We ran HSE06 on orthorhombic Ba2SiO4 (Pnma) and found that its magnetic moment per atom is 0.00 Bohr magnetons per atom. We ran r2SCAN on Sc7As3Se (P4/nmm) and found that its density is 4.67 g cm⁻³, its formation energy ΔEcp relative to the most competing phases is 19 meV atom⁻¹, its cohesive energy is 4.80 eV atom⁻¹ and its electronic DOS g(EF) is 0.59 per eV per atom. We ran r2SCAN on La4Ni15Br (R-3m) and found that its G is 28 GPa and its elastic modulus is 77 GPa. We ran r2SCAN on SrCoAl4 (Cmcm) and found that its enthalpy of formation is -0.23 eV atom⁻¹.